First-principles data

| Formula | Space group | Functional | Result |
|---|---|---|---|
| orthorhombic Cr₃AlB₄ | Pmmm | DFT-r2SCAN | mean atoms-in-molecules (AIM) basin volume for Cr 9.8 Å^3; mean atoms-in-molecules (AIM) basin volume for Al 7.0 Å^3; mean atoms-in-molecules (AIM) basin volume for B 8.3 Å^3 |
| orthorhombic FeCo₄Pt₅ | Pmmm | DFT-r2SCAN | mean atoms-in-molecules (AIM) basin volume for Fe 9.8 Å^3; mean atoms-in-molecules (AIM) basin volume for Co 10.1 Å^3; mean atoms-in-molecules (AIM) basin volume for Pt 16.9 Å^3 |